Computed values

We ran LDA on v_Mn⁰ in Al2CMn2Y [P4/mmm, No. 123] (24-site supercell, all Δμ = 0 relative to the elemental phases) (remark: doubtful: it includes the strain energy of another functional's geometry) and found that its defect formation energy is 2.5 eV.
When Nb_Cu⁰ in Cu4IrNb [F-43m, No. 216] (24-site supercell, all Δμ = 0 relative to the elemental phases) is calculated with r²SCAN+SOC, the defect formation energy is 1.7 eV.
When a neutral O vacancy in Sr3Ta4O12 [Im-3] (38-atom cell, from the pure elements) is calculated with r2SCAN, the defect formation energy is 7.0 eV.
When v_Mn⁰ in Br7Mn2Rb3 [I4/mmm, No. 139] (24-site supercell, all Δμ = 0 relative to the elemental phases) is calculated with PET-OMat-S (machine-learned potential) (remark: not the ground state), the defect formation energy is 1.4 eV.
When v_Sr⁰ in InSr2Zn7 [P-4m2, No. 115] (30-site supercell, all Δμ = 0 relative to the elemental phases) is calculated with BEEF-vdW (remark: doubtful: it includes the strain energy of another functional's geometry), the defect formation energy is 2.6 eV.
When v_Fe⁰ (site 2 of 4) in Th2Zn17-type Fe17N3Y2 (44-site supercell, all Δμ = 0 relative to the elemental phases) is calculated with r2SCAN, the defect formation energy is 2.0 eV.
We ran MS1 on Zr_Hf⁰ in CHfN3Zr3 [P4mm, No. 99] (32-site supercell, all Δμ = 0 relative to the elemental phases) (remark: doubtful: it includes the strain energy of another functional's geometry) and found that its defect formation energy is -0.1 eV.
We ran r²SCAN+rVV10 on v_O⁰ (next to 2 Pd) in O3PdRa2 [Immm, No. 71] (30-site supercell, all Δμ = 0 relative to the elemental phases) (remark: doubtful: it includes the strain energy of another functional's geometry) and found that its defect formation energy is 3.4 eV.
When a neutral Cu interstitial in MgSn3Zn2O6 [Cm] (24-atom cell, from the pure elements) is calculated with r²SCAN+rVV10 (remark: doubtful: a label or description may not fit the structure that was computed), the defect formation energy is 2.7 eV.
We ran r²SCAN+rVV10 on Va_V⁰ in F6MoV [R-3, No. 148] (32-site supercell, all Δμ = 0 relative to the elemental phases) and found that its defect formation energy is 5.4 eV.
When Sn_Zr⁰ (4-fold site) in AuSn2Zr6 [P31m, No. 157] (27-site supercell, all Δμ = 0 relative to the elemental phases) is calculated with PBEsol, the defect formation energy is 0.0 eV.
When a neutral Se vacancy in CaCu2Bi2O4Se2 [I4/mmm] (33-atom cell, from the pure elements) is calculated with PET-OMat-S (machine-learned potential) (remark: doubtful: it includes the strain energy of another functional's geometry), the defect formation energy is 1.2 eV.
We ran SevenNet-l3i5 (machine-learned potential) on a neutral Ir vacancy in LaIrAl6 [P4/mmm] (32-atom cell, from the pure elements) and found that its defect formation energy is 2.8 eV.
When Ca_Pt⁰ in Ca2NNiPt [P4/mmm, No. 123] (30-site supercell, all Δμ = 0 relative to the elemental phases) is calculated with r2SCAN, the defect formation energy is 2.6 eV.
When O_i⁰ in AuPt3Zn2 [P4/mmm, No. 123] (24-site supercell, all Δμ = 0 relative to the elemental phases) is calculated with r²SCAN+rVV10, the defect formation energy is 2.1 eV.
When a neutral La vacancy (site 1 of 3) in SrLa3Au4 [P4/mmm] (32-atom cell, from the pure elements) is calculated with HSE06 (remark: doubtful: it includes the strain energy of another functional's geometry), the defect formation energy is 1.8 eV.
When a neutral B interstitial in Rh3PtTe8 [C2/m] (36-atom cell, from the pure elements) is calculated with PBEsol, the defect formation energy is 1.6 eV.
When v_Cs⁰ (next to 4 As, 4 Ca, 4 Cs and 2 P) in ordered CsCaP0.5As0.5 [P4mm, No. 99] (48-site supercell, all Δμ = 0 relative to the elemental phases) is calculated with PBEsol, the defect formation energy is 2.0 eV.
We ran PBEsol on Sn_i⁰ in ordered Sn0.375Ge0.625Se0.375Te0.625 [Pm, No. 6] (32-site supercell, all Δμ = 0 relative to the elemental phases) (remark: doubtful) and found that its defect formation energy is 1.1 eV.
We ran PBEsol on a neutral Y vacancy in Y2IrGa [P4/mmm] (32-atom cell, from the pure elements) and found that its defect formation energy is 2.6 eV.
When v_Ga⁰ in GaIrZn [P-62m, No. 189] (27-site supercell, all Δμ = 0 relative to the elemental phases) is calculated with HSE06 (remark: doubtful: it includes the strain energy of another functional's geometry), the defect formation energy is 2.2 eV.
We ran r²SCAN+D3(BJ) on Cu_Se⁰ in Cu2F2SSeSr2 [P4mm, No. 99] (32-site supercell, all Δμ = 0 relative to the elemental phases) (remark: doubtful: it includes the strain energy of another functional's geometry) and found that its defect formation energy is 4.4 eV.
When v_S⁰ (3-fold site) in aluminium thiophosphate [C2/m, No. 12] (48-site supercell, all Δμ = 0 relative to the elemental phases) is calculated with vdW-DF2 (remark: doubtful: it includes the strain energy of another functional's geometry), the defect formation energy is 0.7 eV.
When v_Sc⁰ in Mg2ScZn [F-43m, No. 216] (32-site supercell, all Δμ = 0 relative to the elemental phases) is calculated with HSE06 (remark: doubtful: it includes the strain energy of another functional's geometry), the defect formation energy is -0.4 eV.
When v_Al⁰ in Al3CoNiPtZr3 [P3, No. 143] (27-site supercell, all Δμ = 0 relative to the elemental phases) is calculated with r2SCAN, the defect formation energy is 3.0 eV.
We ran MACE-MPA-0 (machine-learned potential) on a neutral K vacancy in KMgAuSe2 [P2/c] (30-atom cell, from the pure elements) and found that its defect formation energy is 1.9 eV.
When H_i⁰ in ordered Sn0.5Ge0.5 [Cm, No. 8] (supercell of 36 atoms, under germanium-rich conditions) is calculated with HSE06 (remark: doubtful: it includes the strain energy of another functional's geometry), the defect formation energy is 1.4 eV.
When Rh_V⁰ (site 2 of 4) in RhV15 [Pm-3m, No. 221] (supercell of 32 atoms, under rhodium-rich conditions) is calculated with SevenNet-l3i5 (machine-learned potential), the defect formation energy is -1.2 eV.
When Sn_Zr⁰ (6-fold site) in NiSb4SnZr10 [C2, No. 5] (32-site supercell, all Δμ = 0 relative to the elemental phases) is calculated with r²SCAN+rVV10, the defect formation energy is 1.6 eV.
We ran optB88-vdW on v_S⁰ (site 2 of 3) in Hf2S3Se3Sn [P3m1, No. 156] (63-site supercell, all Δμ = 0 relative to the elemental phases) (remark: doubtful: it includes the strain energy of another functional's geometry) and found that its defect formation energy is 1.6 eV.
We ran LDA on v_Sn⁰ in La5O12Sn2 [C2/m, No. 12] (38-site supercell, all Δμ = 0 relative to the elemental phases) (remark: doubtful: it includes the strain energy of another functional's geometry) and found that its defect formation energy is 9.8 eV.
We ran r²SCAN+SOC on Al_Cu⁰ in Al3Cu2Hf3Rh [P31m, No. 157] (54-site supercell, all Δμ = 0 relative to the elemental phases) (remark: doubtful: it includes the strain energy of another functional's geometry) and found that its defect formation energy is -0.4 eV.